Simulation summary

1. (10-10) surface of GaN with one NH2 group on each outermost gallium atom and one hydrogen atom on each outermost nitrogen atom, reaction NH2* + HCOOH → O2CH* + NH3 (surface group's replacement), 0.99 nm² surface cell: r2SCAN+rVV10 new Ga-O bond length in the product 1.91 Å
2. β-phase Ga2O3(010) surface after hydroxylation, with areal densities of 5.8 nm⁻² for terminal OH and 5.8 nm⁻² for bridging OH, reaction OH* + AcOH → OAc* + H2O (surface group's replacement), surface cell area 1.37 nm²: r2SCAN+rVV10 length of the newly formed Ga-O bond in the product 2.09 Å